First-principles data

Q: What does r2SCAN give for LaPtAl3 (Pnma, orthorhombic)?
A: The field gradient Vzz (La) is 9.16 ×10²¹ V/m², the field gradient's asymmetry (La) is 0.75, the quadrupole coupling size (La) is 45.6 MHz and the highest NQR line (La) is 9.18 MHz.

Task: estimate the r2SCAN result for Ti4VSe8 (C2/m, monoclinic).
Answer: mean Bader charge (Ti) 1.66 e, mean Bader charge (V) 1.28 e and mean Bader charge (Se) -0.99 e

Task: estimate the r2SCAN result for Th2Zn2In (Cmmm).
Answer: states at the Fermi level per eV per atom of its element (Th 6d) 0.93, states at the Fermi level per eV per atom of its element (Th 5f) 0.23, states at the Fermi level per eV per atom of its element (Zn 3d) 0.017, states at the Fermi level per eV per atom of its element (In 5s) 0.016 and states at the Fermi level per eV per atom of its element (In 5p) 0.46

Q: What does r2SCAN give for LaMgPtAu (R3m)?
A: The interband ε2 (0.5 eV) is 61, the interband ε2 (0.75 eV) is 39, the interband ε2 (1 eV) is 27, the interband ε2 (1.25 eV) is 24, the interband ε2 (1.5 eV) is 16 and the interband ε2 (2 eV) is 14.

Task: estimate the r2SCAN+rVV10 result for C14H12N4O4 (P-1).
Answer: electrons per atom (filled shells, N 2p) 3.1 and band centre from the valence band top (filled shells, N 2p) -5.10 eV

Task: estimate the r2SCAN+rVV10 result for K4Ce3ThS8 (R-3m, rhombohedral).
Answer: calculated band gap 0.00 eV

Q: What does r2SCAN give for La2NiGa2 (C2/m, monoclinic)?
A: The electrons per atom (filled shells, La 5d) is 2.1, the band centre from the Fermi level (filled shells, La 5d) is -1.92 eV, the electrons per atom (filled shells, La 4f) is 0.2, the band centre from the Fermi level (filled shells, La 4f) is -1.27 eV, the electrons per atom (filled shells, Ni 3d) is 8.8 and the band centre from the Fermi level (filled shells, Ni 3d) is -1.94 eV.

Task: estimate the r2SCAN result for Mg3IrAg (Cmcm, orthorhombic).
Answer: mean Bader charge (Mg) 1.52 e, mean Bader charge (Ir) -3.12 e and mean Bader charge (Ag) -1.43 e

Q: What does r2SCAN+U+rVV10 give for Cs2PbCoBr6 (C2/m, monoclinic)?
A: The sizes of spin moments (with spin-orbit coupling, Co) is 2.68 μB.

Q: What does r2SCAN+U give for LaFeIrO6 (P312, trigonal)?
A: The bulk modulus is 139 GPa.

Q: What does r2SCAN+rVV10 give for Sn3TeS8 (R-3m, rhombohedral)?
A: The electrons per atom (filled shells, S 3p) is 4.5 and the band centre from the valence band top (filled shells, S 3p) is -2.78 eV.

Task: estimate the r2SCAN result for LiPr2(CN2)2F3 (C2/c, monoclinic).
Answer: elastic constant (C46) 4.1 GPa

Q: What does HSE06 give for ZrPtGe (Pnma, orthorhombic)?
A: The calculated band gap is 0.00 eV.

Q: What does r2SCAN give for Sr2SnF8 (Cm, monoclinic)?
A: The energy above hull is 36 meV/atom, the cohesive energy is 4.81 eV/atom, the density is 5.03 g/cm³ and the formation energy with spin-orbit coupling is -3.543 eV/atom.

Q: What does r2SCAN give for Ca3Mg7Au4 (C2/m, monoclinic)?
A: The states at Fermi level with spin-orbit coupling is 0.46 per eV per atom.

Task: estimate the r2SCAN+U result for LaNiO2(O2) (P-1, triclinic).
Answer: bulk over shear modulus 2.46, longitudinal sound speed 5.51 km/s, transverse sound speed 2.83 km/s, mean sound speed 3.17 km/s, Debye temperature 403 K and minimum lattice thermal conductivity 1.1 W/(m K)

Q: What does r2SCAN give for NaRh6Si4 (P-6m2, hexagonal)?
A: The field gradient Vzz (Na) is -0.39 ×10²¹ V/m², the field gradient's asymmetry (Na) is 0.00, the quadrupole coupling size (Na) is 0.987 MHz and the highest NQR line (Na) is 0.493 MHz.

Task: estimate the r2SCAN result for Li3NpPu2Se6 (C2/m).
Answer: site moments (Np) 3.70 μB and site moments (Pu) 4.85 μB

Q: What does r2SCAN give for LaScGe (P4/nmm, tetragonal)?
A: The electrons per atom (filled shells, La 5d) is 2.2, the band centre from the Fermi level (filled shells, La 5d) is -1.80 eV, the electrons per atom (filled shells, La 4f) is 0.1, the band centre from the Fermi level (filled shells, La 4f) is -1.47 eV, the electrons per atom (filled shells, Sc 3d) is 1.8 and the band centre from the Fermi level (filled shells, Sc 3d) is -1.66 eV.

Q: What does r2SCAN+rVV10 give for TbTmS2Cl2 (Pmm2, orthorhombic) (remark: 4f levels left out)?
A: The calculated band gap is 3.17 eV.

Q: What does r2SCAN give for CeFeRhSi2 (I-4m2, tetragonal)?
A: The net moment is 0.00 μB/atom.

Q: What does r2SCAN+rVV10 give for PtBr2Cl6 (C2/c, monoclinic)?
A: The field gradient Vzz (Br) is 130 ×10²¹ V/m², the field gradient's asymmetry (Br) is 0.03, the quadrupole coupling size (Br) is 970 MHz and the highest NQR line (Br) is 485 MHz.

Task: estimate the r2SCAN+rVV10 result for C12H16AgClN4O6 (P-421c, tetragonal).
Answer: hole mass (in the ab plane) 19 m_e and hole mass (along c) 36 m_e

Task: estimate the r2SCAN result for ScRuIrSi (F-43m, cubic).
Answer: reflectance (450 nm) 40 %, reflectance (550 nm) 52 %, reflectance (633 nm) 51 % and reflectance (650 nm) 52 %